First-principles data

## Ni₂Pd₂Pt₂Si₃ (space group Amm2)
PBE results
volume: 13.8 A^3/atom

## Bi₂Sb₂Se₃Te₃ (space group C2/m), atomically thin sheet, 1L
PBE+D3(BJ) results
average distance from each atom to its closest neighbor: 2.897 angstrom
thickness t measured between outermost atomic centres: 7.273 angstrom
a: 4.179 angstrom
lattice parameter b: 7.243 angstrom

## Be₃CdS₃Se (space group R3m)
r2SCAN results
volume: 17.5 A^3/atom

## Nb₃VC₂N₂(112̄0) surface (space group P6̄m2), d_slab = 9.1 Å
PBE results
surface energy per unit area: 1.65 J/m²